First-principles data

1. titanium silicide (Ti5Si3) in P63/mcm, partner: Cu(111): r²SCAN+rVV10 W_ad on Cu(111) (r²SCAN+rVV10) 3.10 J m⁻², ratio of work of adhesion to work of cohesion for the interface with Cu(111) (DFT, r2SCAN+rVV10) 0.83
2. lutetium titanium gallium nitride (Lu2Ti4Ga3N3) in Cmcm, partner: Cu(111): r²SCAN+rVV10 W_ad on Cu(111) (r²SCAN+rVV10) 3.74 J m⁻², ratio of work of adhesion to work of cohesion for the interface with Cu(111) (DFT, r2SCAN+rVV10) 1.01
3. RuPtBe2 in Fm-3m, partner: Cu(111): r²SCAN+rVV10 W_ad on Cu(111) (r²SCAN+rVV10) 4.01 J m⁻²
4. LiHf3Re2 intermetallic in P-3m1, partner: Cu(111), face: (0 0 1): r²SCAN+rVV10 W_ad on Cu(111) (r²SCAN+rVV10) 3.58 J m⁻²
5. Ta4CN in P312: r²SCAN+rVV10 W_ad on Cu(111) (r²SCAN+rVV10) 4.60 J m⁻²